First-principles data

DFT (r2SCAN) gives NiPd2Ag2 (No. 10) (remark: doubtful) a transverse acoustic velocity v_T in polycrystalline form of 2.015 km/s and a Debye temperature derived from elastic moduli of 273.3 K. DFT (PBEsol) gives InB4N5 (Imm2) a transverse acoustic velocity v_T in polycrystalline form of 6.462 km/s and a Debye temperature derived from elastic moduli of 1096 K. DFT (r2SCAN) gives TaLuN2O (No. 46) a transverse acoustic velocity v_T in polycrystalline form of 3.178 km/s and a Debye temperature derived from elastic moduli of 459.8 K. DFT (PBEsol) predicts that NbPb2ScO6 (No. 38) has a transverse acoustic velocity v_T in polycrystalline form of 2.503 km/s and a Debye temperature derived from elastic moduli of 347.9 K. DFT (PBEsol) predicts that Ba3As2P4N8O6 (No. 2) has a transverse acoustic velocity v_T in polycrystalline form of 3.126 km/s and a Debye temperature derived from elastic moduli of 433.9 K. DFT (PBEsol) predicts that Al2Ga2N3P (No. 35) has a transverse acoustic velocity v_T in polycrystalline form of 4.405 km/s and a Debye temperature derived from elastic moduli of 621.0 K. PET-OMat-S (machine-learned potential) gives Au4Mg2Se3S5 (No. 1) a transverse acoustic velocity v_T in polycrystalline form of 1.861 km/s and a Debye temperature derived from elastic moduli of 224.4 K. GFN1-xTB (tight binding) predicts that WMoS6 (No. 12) has a transverse acoustic velocity v_T in polycrystalline form of 2.914 km/s and a Debye temperature derived from elastic moduli of 358.8 K.